r²SCAN gives Mo substituting for Si at the (131) twin boundary in C54 TiSi2 (substituting on the most open Si site, one solute atom per 0.73 nm², with a the shortest axis and c the longest) (remark: not checked against measurements) a solute segregation energy, referenced to a substitutional site in bulk TiSi2 (negative values favour segregation) of -0.74 eV. RPBE gives Mn substituting for Ti at the coincidence interface of C54 TiSi2(001) with bcc Ta(110) (one solute atom per 1.18 nm², matched at 6:15 surface cells, rotated by 10.7°, Ta strained by 1.6% and 0.2%, with a the shortest axis and c the longest) (remark: not checked against measurements; an idealized interface, with no sites tried inside the Ta) an energy of the solute at its most stable segregation site minus that on a substitutional site in bulk TiSi2 of -0.70 eV. RPBE predicts that Ru replacing Ti at the Ta-terminated WC-type TaN(0001)/C54 TiSi2(001) coincidence interface (one solute atom per 1.38 nm², matched at 7:19 surface cells, rotated by 4.2°, TaN strained by -1.2% and -1.8%, with a the shortest axis and c the longest) (remark: not checked against measurements; an idealized interface, with no sites tried inside the TaN) has an energy of the solute at its most stable segregation site minus that on a substitutional site in bulk TiSi2 of -0.71 eV. r²SCAN predicts that Cl substituting for Si at the coincidence interface of C54 TiSi2(001) with N-terminated wurtzite AlN(000-1) (substituting on the most open Si site, one solute atom per 0.79 nm², matched at 4:9 surface cells, rotated by 0.1°, AlN strained by 2.5% and 1.9%, with a the shortest axis and c the longest) (remark: not checked against measurements; an idealized interface, with no sites tried inside the AlN) has a solute segregation energy, referenced to a substitutional site in bulk TiSi2 (negative values favour segregation) of -1.29 eV. GGA-PBEsol predicts that phosphorus substituted on a Ti site at the CSL interface between C54-type TiSi2(001) and Ru(0001) (solute areal density 1/(0.79 nm²), lattice-matched with 1:3 surface cells at a relative rotation of 29.9°, Ru lattice strained 2% and 1.4%, lattice parameters ordered a < b < c) (remark: not checked against measurements; an idealized interface, with no sites tried inside the Ru) has an energy of the solute at its most stable segregation site minus that on a substitutional site in bulk TiSi2 of -2.08 eV. r²SCAN gives phosphorus substituted on a Si site at the CSL interface between C54-type TiSi2(001) and Ti-terminated TiN(111) (replacing Si at a distance of 3.3 Å from the interface plane, one solute per 1.38 nm², 7:19 surface-cell ratio, relative rotation 4.2°, TiN under -3.1% and -3.6% strain, lattice constants a < b < c) (remark: not checked against measurements; an idealized interface, with no sites tried inside the TiN; may not be fully relaxed; the host has moments that may be an artifact; the interface was relaxed in a higher electronic state) a solute segregation energy, referenced to a substitutional site in bulk TiSi2 (negative values favour segregation) of -0.22 eV.